First-principles data

formula, symmetry, system, functional, result
RhNi2Al3, "P4/mmm, #123", "(110) surface plane, film thickness 12.3 Å", r2SCAN+rVV10, surface formation energy 2.08 J/m2
Cu2SiTe3, "Imm2, #44", "(100) surface plane, film thickness 8.4 Å", GGA-PBEsol, mean density of states in a window of roughly ±0.2 eV centred on E_F 0.236 states/eV per atom
MgFeF4, "C2/c, #15", -, HSE, magnetic moment 0.67 μB/atom
Nb5W4Mo, "P4/mmm, #123", "(101) surface plane, film thickness 9.4 Å", r²SCAN, surface formation energy 3.38 J/m2
Ca5LaN4, "C2/m, #12", -, WC, calculated band gap 0.00 eV
B2 GdAl, Pm-3m, -, rMS-RPBEl, magnetic moment 3.57 μB/atom
Mg6PtIn2, P31m, -, HSE12, mean density of states in a window of roughly ±0.4 eV centred on E_F 0.296 states/eV per atom
scandium aluminate, -, "(010) thin film, approximately 8 Å thick, indexed in the ordered unit cell, with Y on the outermost Sc sites", GGA-PBEsol, electron affinity 1.53 eV